formula  symmetry  system  functional  remark  surface formation energy [J/m^2]
MgCuAs (10-10)  P6₃mc, no. 186  17.7 Å thick film  r²SCAN+rVV10  -  1.4
BaFeP (1 0 1)  P4/nmm, no. 129  10.6 Å thick film  MACE-MPA-0 (machine-learned potential)  -  0.8
AuCuF₆ (11-20)  R-3, no. 148  10.6 Å thick film  N12  doubtful: it includes the strain energy of another functional's geometry  0.5
Nb₂IrPd (1 1 0)  P4/mmm, no. 123  4.0 Å thick film  r²SCAN  -  2.5
Ti₄RuAlN₂ (11-20)  P-6m2, no. 187  7.3 Å thick film  PBEsol  -  2.6
RaAg2SnS4  I222  (010) surface, 14.5 Å film  SCAN+rVV10  doubtful: it includes the strain energy of another functional's geometry  0.4
Sr2LuNbO6  P21/c  (010) surface, 11.6 Å film  r²SCAN  -  1.3
Ta₅W (0 1 0)  Cmmm, no. 65  20.8 Å thick film  r²SCAN+SOC  -  2.6